First-principles data

Within r2SCAN+rVV10, AlN(0001) with three F for every four top Al atoms, after adsorption of 1.0 HF per nm² (1.00 nm² surface cell) (remark: a rebuilt layer, which a real surface needn't reach; from a provisional projection; the polar slab has an unscreened field) is found to have a mean F–Al bond ICOHP for added F coordinated by 1 Al and 1 H atoms of -5.50 eV, a mean F–Al ICOBI bond order of added F atoms bonded to 1 Al and 1 H of 0.41, a mean H–F ICOHP for added F bonded to 1 Al and 1 H of -6.26 eV and a mean H–F bond order ICOBI for added F bonded to 1 Al and 1 H of 0.44.

an initially bare α-Al2O3(1-102) slab carrying 1.6 adsorbed HF per nm² (1.22 nm² surface cell) was studied in r2SCAN+rVV10 (remark: from a provisional projection), where its F-Al ICOHP (avg.), added F attached to 1 Al equals -6.95 eV and its avg. F-Al bond order from ICOBI, added F on 1 Al equals 0.52.